First-principles data

| formula | case | functional | remark | ⁷¹Ga QCC (C_Q) [MHz] |
|---|---|---|---|---|
| InGaZnO4 with an amorphous structure | Ga atom (bonded to 4 O; 2.90 Å from the defect) at an O vacancy holding one H (charge +1; as H on metal; the missing O was bonded to 2 Ga and 1 Zn; nearest metals Ga at 1.8 Å, Zn at 1.8 Å, Ga at 2.9 Å, Zn at 3.8 Å and Ga at 3.9 Å) | HSE06 on r2SCAN geometries | such values missed their lab check; a learned potential made the glass | 29.9 |